B3LYP-D4/C-PCM run on the second intermediate in the aqueous oxidation of the Ge-Si bond of Ge(SiH3)(OH)2-SiH3 (a cluster model of SiGe) by H2O2 with H3O⁺, 3 further explicit waters, etchant at 1 mol/L, its parts already together, multistep oxidation; at this point: with the bond broken and nothing in its place finished: r(Ge–Si_leaving) = 4.429 Å
B3LYP-D4/C-PCM run on second intermediate species formed when an aqueous OH⁻ ion breaks the germanium–silicon bond of the SiGe model compound Ge(SiH3)(OH)2-SiH3, 3 further explicit waters, etchant at 1 mol/L, associative path; at this point: with the bond broken and a new group on the center finished: r(Ge–Si_leaving) = 4.176 Å
B3LYP-D4/C-PCM run on transition state in the aqueous oxidation of the Ge-Si bond of Ge(SiH3)(OH)2-SiH3 (a cluster model of SiGe) by Cl2, 3 further explicit waters, etchant at 1 mol/L, one-step oxidation; at this point: Ge-Cl forms, Si-Cl forms, Ge-Si breaks and Cl-Cl breaks finished: r(Ge–Si_leaving) = 2.603 Å, magnitude of the unstable-mode frequency = 207 1/cm, length of the partially formed Ge-Cl bond = 2.918 Å, attack angle relative to the bond to the leaving group = 59 deg
B3LYP-D4/C-PCM run on transition state 3 of the Ge(GeH3)(SiH3)(OH)-SiH3 + OH⁻ reaction in water (Ge–Si scission pathway, cluster model of SiGe), 3 further explicit waters, etchant at 1 mol/L, associative path; at this point: H transfer finished: r(Ge–Si_leaving) = 4.108 Å, magnitude of the unstable-mode frequency = 1187 1/cm
B3LYP-D4/C-PCM run on second intermediate in the aqueous cleavage of the Ge-Si bond of Ge(SiH3)(OH)2-SiH3 (a cluster model of SiGe) by OH⁻ with N(CH3)4⁺, 3 further explicit waters, etchant at 1 mol/L, its parts already together, associative path; at this point: with the bond broken and a new group on the center finished: r(Ge–Si_leaving) = 4.217 Å
B3LYP-D4/C-PCM run on first transition state in the aqueous oxidation of the Ge-Si bond of Ge(SiH3)(OH)2-SiH3 (a cluster model of SiGe) by HOCl, 3 further explicit waters, etchant at 1 mol/L, multistep oxidation; at this point: Si-O forms and 2 H transfers finished: r(Ge–Si_leaving) = 2.393 Å, magnitude of the unstable-mode frequency = 578 1/cm
B3LYP-D4/C-PCM run on first transition state (TS1) for HF2⁻ attack on GeH(OH)2-SiH3 (a cluster representing SiGe) leading to Ge–Si bond rupture in water, 3 further explicit waters, etchant at 1 mol/L, direct path with no adduct; at this point: Ge-F forms, Ge-Si breaks and 2 H transfers finished: r(Ge–Si_leaving) = 3.481 Å, magnitude of the unstable-mode frequency = 84 1/cm, length of the partially formed Ge-F bond = 1.812 Å, attack angle relative to the bond to the leaving group = 166 deg
B3LYP-D4/C-PCM run on the first intermediate in the aqueous cleavage of the Ge-Si bond of Ge(OH)3-SiH3 (a cluster model of SiGe) by HF2⁻, 3 further explicit waters, etchant at 1 mol/L, associative path; at this point: adduct finished: r(Ge–Si_leaving) = 2.389 Å, Ge–F bond distance (new bond) = 1.972 Å, angle between the newly bound group and the leaving group at the reaction center = 88 deg
B3LYP-D4/C-PCM run on third transition state in the aqueous cleavage of the Ge-Si bond of Ge(SiH3)(OH)2-SiH3 (a cluster model of SiGe) by F⁻, 3 further explicit waters, etchant at 1 mol/L, associative path; at this point: H transfer finished: r(Ge–Si_leaving) = 4.091 Å, magnitude of the unstable-mode frequency = 1123 1/cm
B3LYP-D4/C-PCM run on the fourth intermediate in the aqueous cleavage of the Ge-Si bond of Ge(SiH3)F2-SiH3 (a cluster model of SiGe) by HF2⁻, 3 further explicit waters, etchant at 1 mol/L, associative path; at this point: with the bond broken and a new group on the center finished: r(Ge–Si_leaving) = 5.671 Å
B3LYP-D4/C-PCM run on intermediate (INT) along the aqueous-phase pathway for Ge–Si bond breaking by F⁻ in the Ge(SiH3)(OH)2-SiH3 cluster model of SiGe, 6 further explicit waters, etchant at 1 mol/L, direct path with no adduct; at this point: with the bond broken and a new group on the center finished: r(Ge–Si_leaving) = 4.077 Å, Ge–F bond distance (new bond) = 1.800 Å, angle between the newly bound group and the leaving group at the reaction center = 117 deg
B3LYP-D4/C-PCM run on first intermediate in the aqueous oxidation of the Ge-Si bond of Ge(SiH3)(OH)2-SiH3 (a cluster model of SiGe) by H2O2 with F⁻, 3 further explicit waters, etchant at 1 mol/L, its parts already together, multistep oxidation; at this point: with the bond whole finished: r(Ge–Si_leaving) = 2.762 Å
B3LYP-D4/C-PCM run on third transition state in the aqueous oxidation of the Ge-Si bond of Ge(OSiH3)3-SiH3 (a cluster model of SiGe under its native oxide) by peracetic acid, 3 further explicit waters, etchant at 1 mol/L, multistep oxidation; at this point: 2 Ge-O bonds form and O-O breaks finished: r(Ge–Si_leaving) = 4.801 Å, magnitude of the unstable-mode frequency = 430 1/cm, length of the partially formed Ge-O bond = 2.372 Å, attack angle relative to the bond to the leaving group = 142 deg
B3LYP-D4/C-PCM run on second transition state for cleavage of the Ge–Si bond in the SiGe cluster model Ge(SiH3)3-SiH3 by OH⁻ in water, 3 further explicit waters, etchant at 1 mol/L, direct path with no adduct; at this point: H transfer finished: r(Ge–Si_leaving) = 4.045 Å, magnitude of the unstable-mode frequency = 1238 1/cm
B3LYP-D4/C-PCM run on the first transition state in the aqueous oxidation of the Ge-Si bond of Ge(SiH3)(OH)2-SiH3 (a cluster model of SiGe) by H2O2 with HCl, 3 further explicit waters, etchant at 1 mol/L, its parts already together, multistep oxidation; at this point: Si-O forms, Ge-Si breaks and 2 H transfers finished: r(Ge–Si_leaving) = 2.542 Å, magnitude of the unstable-mode frequency = 180 1/cm
B3LYP-D4/C-PCM run on first intermediate in the cleavage of the Ge–Si bond of the SiGe cluster model Ge(GeH3)2(OH)-SiH3 by OH⁻ in water, 3 further explicit waters, etchant at 1 mol/L, associative path; at this point: adduct finished: r(Ge–Si_leaving) = 2.387 Å